Formula; Symmetry; Case; Theory; Remark; Result
wurtzite CdSe (P63mc) with an In-for-Cd substitution level of 1.39%, 2.4×10²⁰ per cm³; -; periodic array of neutral dopants, at the undoped r2SCAN+rVV10 lattice, no spin-orbit coupling; LAK on r²SCAN geometries; the same calculation in HSE06 missed its lab check; theoretical change in the band gap on doping (between the host-like band edges) -0.033 eV
rutile SnO2; P42/mnm; S on O's site, charge +1, spin 1/2, about C2v symmetry, nucleus: Sn with 6 O at 2.04 to 2.08 Å, 4.85 Å from the atom with the most spin, mean of 4 alike; PBEsol on HSE06 geometries; this charge is never the stable one; net spin on the atom (in its Voronoi cell) 0.000 electrons
In:HfO2 in the antipolar Pbca phase, 6.25 cation% In, with compensating V_O on 1.56% of O sites; -; clamped to the polar phase's (001) plane at -2% biaxial strain, in its own lowest orientation, one quasi-random Hf30In2O63 cell; HSE06 on r²SCAN+rVV10 geometries; not checked against measurements; "highest filled level relative to the polar Pca21 film's (aligned at the anions) -0.15 eV; lowest empty level relative to the polar Pca21 film's (aligned at the anions) 0.02 eV"
diamond cubic elemental silicon; -; bismuth on a lattice site neighboring a chlorine interstitial (Bi_Si–Cl_i), net spin 1 μB at charge +1 and 0 μB at charge 0; HISS; "it has rearranged away from the named sites; one charge is never the lowest (negative U); the pair isn't bound at some charges; such values missed their lab check"; "relaxation energy (charge +1, from the geometry of charge 0) 0.16 eV; Huang Rhys factor (charge +1, from the geometry of charge 0) 16; effective phonon energy (charge +1, along the +1/0 configuration coordinate) 10 meV; relaxation energy (charge 0, from the geometry of charge +1) 0.16 eV; Huang Rhys factor (charge 0, from the geometry of charge +1) 15; effective phonon energy (charge 0, along the +1/0 configuration coordinate) 10 meV"
Q³ α-cristobalite SiO2(101) surface (4.9 SiOH nm⁻²); -; "band of the Al-O stretch of OH bonded to Al and Hf (mixed with the Hf-O stretch of OH bonded to Al and Hf; Hf-O stretch of OH bonded to Hf and Si; one mode per cell) at the reacting site after the step Hf-O-H* + AlMe3 → Hf-O-AlMe2* + CH4 (earlier: HfCl4 binds at O-H and loses Cl as HCl, then H2O replaces the grafted group's Cl with OH, releasing HCl (three times)), 1.6 nm² cell"; rev-vdW-DF2; the product may have lower forms; mean length of the stretching bonds 1.933 Å
(-111)-oriented monoclinic ZrO2 after surface hydroxylation (4.5 × 10¹⁴ OH/cm² in bridging sites); -; "F atom (bonded to Hf, and to Zr of the surface; one of 2 alike) of intact adsorbed HfF4, coverage 0.75 per nm²"; PBEsol ΔSCF on r²SCAN+rVV10 geometries; "not checked against measurements; a bond of the surface opens"; core-level F 1s binding-energy shift (relative to F bonded to Hf in gaseous HfF4) -2.47 eV
interstitial H close to the interface of a nitrided SiO2 layer on 4H-SiC(11-20); -; 2.1 Å into the amorphous SiO2 from interface 1, bonded to 1 N at charge +1, bonded to 1 Si at charge -1; HSE06; "one site in one model; its rebonding leaves an atom further out short of a bond"; "net spin moment (charge state 0) 1 μB; length of the H atom's shortest bond, to Si (charge state 0) 1.457 Å; intrinsic atomic orbital (IAO) charge of the H atom (charge state 0) -0.18 e; largest Hirshfeld spin of one atom, on C (charge state 0) 0.61 μB"
parallel bilayer of H-WTe2 on HfS2 in AbC AbA stacking; -; sites lettered from the bottom, anions in capitals, strained to a common lattice; optB86b-vdW; "not checked against measurements; rough, as the gap is nearly or fully closed; sensitive to the choice of valence shells"; interlayer spacing between the facing atomic planes 3.173 Å
the reaction Al(N(CH3)2)3* → Al(N(CH3)2)2* + N(CH3)2* on Al/Sc-terminated Al3Sc(111) precovered with 15.3 Al per nm²; -; 2.03 nm² cell; RPBE//rev-vdW-DF2; "the surface itself rearranges; the layer rearranges into a higher form than its reference, and a lower one may exist"; "activation barrier from the adsorbed reactant 0.77 eV; energy of the transition state relative to the gas-phase reactant -0.23 eV; energy of the transition state less that on the clean surface, both relative to the gas -0.48 eV"
GaP; F-43m; recoiling P atom, bonded to 4 Ga, 144-atom cell at 0 K, kicked along [0.32 -0.48 1], 26° from pointing at a bonded neighbour, on a line that passes 1.0 Å from the Ga atom 2.1 Å ahead; r²SCAN molecular dynamics; -; "greatest kinetic energy of any other atom (after a recoil of 29.7 eV) 8.6 eV; greatest kinetic energy of any other atom (after a recoil of 35.7 eV) 9.8 eV; greatest kinetic energy of any other atom (after a recoil of 42.8 eV) 11.1 eV"
gas-phase proton-transfer ligand exchange between MoO2I2 and CH3CH(CH3)OH forming MoO2(CH3CH(CH3)O)I + HI; -; -; transition-state theory with Eckart tunneling on PW6B95-D3(BJ)//ωB97X-D3(BJ); the same calculation in ωB97M-V missed its lab check on rates; "log10 of the rate constant in cm³ molecule⁻¹ s⁻¹ (100 °C, high-pressure limit) -20.5; log10 of the rate constant in cm³ molecule⁻¹ s⁻¹ (200 °C, high-pressure limit) -19.5; log10 of the rate constant in cm³ molecule⁻¹ s⁻¹ (300 °C, high-pressure limit) -18.8; log10 of the rate constant in cm³ molecule⁻¹ s⁻¹ (400 °C, high-pressure limit) -18.3"
the reaction AlH(EtCp)* → AlH* + (EtCp)* on Al-terminated NiAl(100); -; -; RPBE//rev-vdW-DF2; "an adsorbate's ring lies on the surface, and has nearly left its metal; the barrier may be far too high, as the path may not begin at the reactant's lowest pose; no saddle, as the path falls straight to the products"; energy of the proposed path's top above the adsorbed reactant 0.49 eV
amorphous phase of In-Ga-Zn-O with 1:3:6 cation stoichiometry; -; O atom (neighbours Zn at 1.95 Å (which has 4 O), Zn at 1.99 Å (4 O), Zn at 2.01 Å (4 O), Zn at 2.11 Å (4 O)), defect-free, quenched sample 6, 1 eV broadening, energy scale calibrated to ZnO's measured peak; r²SCAN with a full core hole; "not checked against measurements; a learned potential made the glass"; "peak cross-section of the O K-edge absorption (1st of 5 peaks) 1.21 Mb; peak cross-section of the O K-edge absorption (2nd of 5 peaks) 1.02 Mb; peak cross-section of the O K-edge absorption (3rd of 5 peaks) 0.43 Mb; peak cross-section of the O K-edge absorption (4th of 5 peaks) 0.41 Mb; peak cross-section of the O K-edge absorption (5th of 5 peaks) 0.44 Mb"
1T-SnS2 monolayer, free-standing, with adjacent upper-face and lower-face S vacancies at minimum separation and one Ta atom; -; -; RPBE on r²SCAN+rVV10 geometries; "not checked against measurements; a trap on the path costs more to leave"; barrier to pass through the sheet from where it lands 0.59 eV
RhSi; Pnma; Ir migration by the vacancy mechanism, starting from Ir on Si's site and a vacancy of Si, whose lowest pair has Ir moved to Rh's site, axes b < a < c; r2SCAN; "this method missed its lab check; may not be converged with the cell's size"; activation energy of diffusion at a fixed vacancy concentration 0.18 eV
ferroelectric orthorhombic hafnium dioxide; -; tungsten replacing hafnium (WHf), net spin 3 μB at charge -1 and 2 μB at charge -2; HISS; one charge is never the lowest (negative U); "mass-weighted displacement ΔQ between the charge states (-1/-2) 4.44 amu^½ Å; largest displacement of an atom between the charge states (-1/-2) 0.30 Å"
elementary step HI* → H* + I* on F/Ir(111) (F precoverage 13.6 nm⁻²); -; 1.03 nm² cell; RPBE//rev-vdW-DF2; -; reverse activation barrier from the separately adsorbed products 0.72 eV
2H-stacked MoSe2 (P63/mmc) in which fluorine substitutes for 1% of the selenium atoms (impurity density 3.2×10²⁰ cm⁻³); -; bulk layered crystal, periodic array of neutral dopants, at the undoped r2SCAN+rVV10 lattice, a competing form, site symmetry 3m; r²SCAN+rVV10; not checked against measurements; "energy relative to the preferred form with site symmetry m 0.20 eV; mean nearest-neighbor distance of F 2.273 Å; displacement of F from the lattice site 0.39 Å; magnetic moment per dopant 0.99 μB"
cubic yttrium(III) oxide; -; fluorine replacing oxygen neighboring nitrogen replacing oxygen (FO–NO), charge -1, spin 1/2, about C1 symmetry, nucleus: Y with 6 O at 2.28 to 2.34 Å, 3.84 Å from the atom with the most spin; HSE06; "hardly checked against measurements for such a metal; this charge is never the stable one; the orbital term is left out, and may be large; the isotropic part lacks core polarization"; "isotropic ⁸⁹Y hyperfine coupling a -26.7 MHz; axial ⁸⁹Y hyperfine coupling b (A∥ = a + 2b) -1.38 MHz"
Si diffusion along the Σ7 (321)[-111] symmetric tilt grain boundary in bcc W; -; -; r2SCAN; this method missed its lab check; segregation energy from its most stable site in bulk W (negative if bound) -1.31 eV
transition state for the gas-phase protolysis reaction B(CH3)(OH)2 + H2O → B(OH)3 + CH4; -; singlet path; ωB97X-D3(BJ); -; "B-C distance (breaking bond) 1.83 Å; B-C Mayer bond order (breaking bond) 0.72; H-O distance (breaking bond) 1.21 Å; H-O Mayer bond order (breaking bond) 0.47; B-O distance (forming bond) 1.61 Å; B-O Mayer bond order (forming bond) 0.73"
InMe3 adsorbed on β-Si3N4(0001) with 6.0 Si-H and 6.0 NH per nm²; -; coverage 0.67 per nm², intact; r²SCAN+rVV10; not checked against measurements; adsorption energy (negative if bound) -0.85 eV
hydroxylated β-Ga2O3(010) with 5.8 terminal and 5.8 bridging OH/nm²; -; "reaction O-Sn(iPr)(NMe2)2* + H2O → O-Sn(iPr)(NMe2)(OH)* + HNMe2 (co-reactant's ligand exchange; following O-H* + Sn(iPr)(NMe2)3 → O-Sn(iPr)(NMe2)2* + HNMe2; the grafted Sn is bonded to one O and two OH of the surface), 1.37 nm² cell"; r²SCAN+rVV10; the reference surface relaxed to a lower form; "Sn-O distance at the transition state (a bond that the reaction forms) 2.16 Å; H-O distance at the transition state (a bond that the reaction forms) 1.20 Å; H-N distance at the transition state (a bond that the reaction forms) 1.69 Å; O-H distance at the transition state (a bond that the reaction breaks, shorter of two) 1.01 Å; O-H distance at the transition state (a bond that the reaction breaks, longer of two) 1.22 Å; Sn-N distance at the transition state (a bond that the reaction breaks) 2.10 Å"
niobium disilicide (NbSi2); P6222, #180; vacancy-mediated copper diffusion, on Si's site, paired with a vacancy of Si; optB86b-vdW on r²SCAN geometries; "not checked against measurements; activation energies built on it missed their lab check"; "migration barrier (along [001]) 0.76 eV; upper bound on the migration barrier (in all three dimensions) 0.94 eV; top of the highest hop in which the guest moves (above the lowest guest-vacancy pair) 0.76 eV"